Simulation summary

* one boron atom introduced into the amorphous Ti37Al27C36 structure, mean over cells: r²SCAN on a learned potential's geometries (remark: a learned potential made the glass; too high, as those sites weren't relaxed in DFT) median energy of its other sites above the most stable 2.19 eV
* one fluorine atom introduced into the amorphous WSi2 structure, mean over cells: r²SCAN on a learned potential's geometries (remark: a learned potential made the glass; too high, as those sites weren't relaxed in DFT) median energy of its other sites above the most stable 2.40 eV
* one nitrogen atom introduced into the amorphous Ir45Ta55 structure, mean over cells: r²SCAN on a learned potential's geometries (remark: a learned potential made the glass; too high, as those sites weren't relaxed in DFT) median energy of its other sites above the most stable 2.77 eV
* one oxygen atom introduced into the amorphous VN structure, begun with parallel moments, mean over cells: PBEsol on a learned potential's geometries (remark: a learned potential made the glass; too high, as those sites weren't relaxed in DFT) median energy of its other sites above the most stable 3.06 eV